wurtzite aluminum nitride (P6_3mc, no. 186), S_N–V_Al complex, net spin 3 μB at charge +1 and 2 μB at charge 0 / DD-r²SCAN (remark: the spin is unsure; such values missed their lab check) / relaxation energy (charge +1, from the geometry of charge 0): 0.85 eV / Huang Rhys factor (charge +1, from the geometry of charge 0): 12 / effective phonon energy (charge +1, along the +1/0 configuration coordinate): 62 meV / relaxation energy (charge 0, from the geometry of charge +1): 0.84 eV / Huang Rhys factor (charge 0, from the geometry of charge +1): 12 / effective phonon energy (charge 0, along the +1/0 configuration coordinate): 65 meV
rutile (titanium dioxide), Fe_Ti center, net spin 4 μB at charge +2 and 3 μB at charge +1 / DD-r²SCAN (remark: one charge is never the lowest (negative U); the spin is unsure; depends on the cell's size; from an extrapolated curve; such values missed their lab check) / relaxation energy (charge +2, from the geometry of charge +1): 0.83 eV / Huang Rhys factor (charge +2, from the geometry of charge +1): 21
3C-silicon carbide (F-43m, no. 216), W_Si center, net spin 1 μB at charge +1 and 2 μB at charge 0 / DD-r²SCAN (remark: such values missed their lab check) / relaxation energy (charge +1, from the geometry of charge 0): 0.32 eV / Huang Rhys factor (charge +1, from the geometry of charge 0): 3.8 / effective phonon energy (charge +1, along the +1/0 configuration coordinate): 78 meV / relaxation energy (charge 0, from the geometry of charge +1): 0.32 eV / Huang Rhys factor (charge 0, from the geometry of charge +1): 3.7 / effective phonon energy (charge 0, along the +1/0 configuration coordinate): 77 meV
wurtzite GaN (P63mc), P on N's site next to interstitial F, net spin 0 μB at charge +1 and 1 μB at charge 0 / r2SCAN (remark: one charge is never the lowest (negative U); such values missed their lab check) / relaxation energy (charge +1, from the geometry of charge 0): 1.20 eV